crystal & case & theory & remark & C_Q (e²qQ/h) of ¹⁷O [MHz] \\
\hline
amorphous In-Ga oxide (In:Ga = 1:1) & O atom (bonded to 2 In and 1 Ga; 2.60 Å from the defect) at an O vacancy with one H 3.0 Å away (charge +1; as H on metal; the missing O was bonded to 2 In and 2 Ga; the metals nearest to the vacant site are In at 2.2 Å, Ga at 2.4 Å, Ga at 2.4 Å, In at 2.8 Å and Ga at 3.4 Å) & HSE06 on r2SCAN geometries & such values missed their lab check; a learned potential made the glass & 5.92 \\